Computed values

SevenNet-l3i5 (machine-learned potential) run on ZrPb3O8 (C222) (remark: doubtful: the cell and its end members may not have kept one structure) finished: energy of mixing ΔE_mix (reference states: PbO₂ and ZrO₂, both in space group I41/amd) = 11.78 meV per atom
MS1 run on tetragonal ZrPbO₄ (I4̄m2) (remark: doubtful: the cell and its end members may not have kept one structure) finished: energy of mixing ΔE_mix (reference states: PbO₂ and ZrO₂, both in space group I41/amd) = 25.02 meV per atom